Simulation summary

formula, space group, system, method, result
TaMoC2, #166, -, r2SCAN, theoretical density 11.63 g/cm^3; ΔE vs. competing phases 157 meV/atom; cohesive energy per atom 7.47 eV atom⁻¹; DOS(E_F) 0.43 per eV per atom
ZrVGe2, #58, -, r2SCAN, theoretical density 7.15 g/cm^3; ΔE vs. competing phases 36 meV/atom; cohesive energy per atom 5.15 eV atom⁻¹; DOS(E_F) 0.42 per eV per atom
Mg3NF3, #221, -, diffusion Monte Carlo on cohesion (with LDA's fixed nodes), cohesive energy E_coh from diffusion quantum Monte Carlo 4.55 eV atom⁻¹
PbOs2O6, #162, -, r2SCAN, theoretical E_g 1.0 eV
Ti2Si5, #127, -, r2SCAN, volume 15 Å^3/atom
BaCaAuAs2, #36, spin-paired calculation, r2SCAN, volume 27 Å^3/atom
LiBeSc5V2N8, #156, "double counting: fixed, bands: r2scan, kelvin: 600", "r2SCAN+DMFT at 600 K with a fixed double counting, paramagnetic", "DMFT spectral gap in the paramagnetic state 0.0 eV; max. long-lived local moment m_z (DMFT, PM phase) 1.15 μ_B; largest single-axis instantaneous local moment from dynamical mean-field theory 2.02 μ_B"
CuHfTaTe5, #160, -, r2SCAN+rVV10, volume 27 Å^3/atom